formula  symmetry  case  functional  remark  E_form [eV]
PdCu2Se4  Imma  neutral Pd vacancy, 28-atom cell, from the pure elements  PET-OMAD-S (machine-learned potential)  -  2.1
tetragonal Rh₅IrS₈  I4̄m2, No. 119  Cᵢ[0] center, vs. pure elements, 28 atoms/cell  AM05  doubtful: it includes the strain energy of another functional's geometry  2.5
trigonal Ti₂ZrHf₂S₁₀  P3̄m1, No. 164  V(Ti)[0] center, vs. pure elements, 45 atoms/cell  r²SCAN+D3(BJ)  -  5.9
Cs2HgI4  P21  neutral I vacancy (site 3 of 4), 28-atom cell, from the pure elements  DFT (r2SCAN)  doubtful: it includes the strain energy of another functional's geometry  2.3
tetragonal AuPd₃La₂As₄  P4̄m2, No. 115  V(Pd)[0] center (5-fold site), vs. pure elements, 30 atoms/cell  DFT (r2SCAN)  -  1.3
Nb4AsP3  Pc  neutral P vacancy (site 2 of 3), 32-atom cell, from the pure elements  WC  doubtful: it includes the strain energy of another functional's geometry  4.8
rhombohedral NaICl₂  R3̄m, No. 166  V(Cl)[0] center, vs. pure elements, 28 atoms/cell  DFT (r2SCAN)  -  1.6
rhombohedral AuPdPt₂Ba₆  R3, No. 146  V(Ba)[0] center (site 2 of 2), vs. pure elements, 30 atoms/cell  DFT-PBEsol  -  2.3
monoclinic SnGe₃Si₁₀  Cm, No. 8  V(Ge)[0] center (site 3 of 3), vs. pure elements, 28 atoms/cell  hybrid DFT (HSE06)  doubtful: it includes the strain energy of another functional's geometry  3.6
Al2S2ClBr  Cm  neutral Br vacancy, 36-atom cell, from the pure elements  PBEsol+D3  doubtful: it includes the strain energy of another functional's geometry  3.3
orthorhombic GeAl₂O₄  Ama2, No. 40  Geᵢ[0] center, vs. pure elements, 42 atoms/cell  SOGGA  doubtful: it includes the strain energy of another functional's geometry  3.4
tetragonal ZnAgAu₂Sc₂Mg₂  P4̄m2, No. 115  Au(Zn)[0] center, vs. pure elements, 32 atoms/cell  DFT (r2SCAN)  -  -0.9
trigonal Al₃CuMg₃Ge₂  P31m, No. 157  V(Al)[0] center, vs. pure elements, 27 atoms/cell  DFT-PBEsol  -  0.9
tetragonal AgPdRb₂F₆  I4/mmm, No. 139  V(F)[0] center (site 2 of 2), vs. pure elements, 30 atoms/cell  PET-MAD-S 1.6 (machine-learned potential)  -  3.0
tetragonal Si₂C  I4̄m2, No. 119  V(Si)[0] center (next to 4 C), Si-rich case, periodic cell with 54 atoms  hybrid DFT (HSE06)  doubtful: it includes the strain energy of another functional's geometry  4.1
orthorhombic Al₂GaInP₄  Pmm2, No. 25  In(Ga)[0] center, vs. pure elements, 64 atoms/cell  MACE-MPA-0 (machine-learned potential)  -  0.5
monoclinic SnGe₁₃  Cm, No. 8  V(Ge)[0] center (site 8 of 13), Ge-rich case, periodic cell with 42 atoms  GAM  doubtful: it includes the strain energy of another functional's geometry  1.7
hexagonal Sn₃CuAu₄  P6̄m2, No. 187  Cu(Sn)[0] center (site 1 of 2), vs. pure elements, 32 atoms/cell  DFT-PBEsol  doubtful  0.9
rhombohedral CuLa₂Si  R3m, No. 160  V(Si)[0] center, vs. pure elements, 32 atoms/cell  DFT-PBEsol  -  2.7
cubic CuCo₄Ti  F4̄3m, No. 216  Ti(Cu)[0] center, vs. pure elements, 24 atoms/cell  OFR2  doubtful: it includes the strain energy of another functional's geometry  -1.4
hexagonal Hf₃SrAs₄  P6₃/mmc, No. 194  V(As)[0] center (next to 3 Hf and 3 Sr), vs. pure elements, 48 atoms/cell  rev-vdW-DF2  doubtful: it includes the strain energy of another functional's geometry  3.1
Ta2Ir2AlSb  Fdd2  neutral Ta-on-Al antisite, 24-atom cell, from the pure elements  hybrid DFT (HSE06)  doubtful: it includes the strain energy of another functional's geometry  3.5
cubic Cu₄AgGd  F4̄3m, No. 216  Ag(Cu)[0] center, vs. pure elements, 24 atoms/cell  DFT (r2SCAN)  -  0.3
Ba2Au3Zn4Al  P-4m2  neutral Zn vacancy (site 2 of 3), 40-atom cell, from the pure elements  DFT (r2SCAN)  -  0.6